{"formula": "TiRuNi₃Ga₃", "sg": "Amm2, #38", "xc": "r2SCAN", "density of states within about 0.2 eV of the Fermi level [states/eV per atom]": 0.611}
{"formula": "Hf₄Fe₃Co", "sg": "P4/mmm, #123", "xc": "MACE-MPA-0 (machine-learned potential)", "lowest optical phonon at the zone centre (negative if imaginary) [cm⁻¹]": 54.21}
{"formula": "Na₂AgTlF₆", "sg": "R3, #146", "xc": "TPSS", "remark": "doubtful: it includes the strain energy of another functional's geometry", "formation energy [eV per atom]": -2.01}
{"formula": "W₂Ti₂S₃Te₅", "sg": "P3m1, #156", "xc": "rVV10", "density of states within about 0.4 eV of the Fermi level [states/eV per atom]": 0.484}